clean W(100) surface, one impact of a neutral 25 eV He atom, incident along the normal, on a line that passes 0.42 Å from W at the top and 1.76 Å from W 1.5 Å below the top, slab at 0 K by r2SCAN molecular dynamics (remark: one trajectory, not a mean) => greatest depth of the He (below the host's highest atom, negative above it) -0.87 Å, closest approach of the projectile to any W atom 1.02 Å, greatest recoil energy of any of the slab's W atoms 1.51 eV